DFT results

compound; space group; method; bulk modulus [GPa]
copper gallium sulfide Cu₂GaS₃; Imm2, orthorhombic; DFT (r2SCAN); 86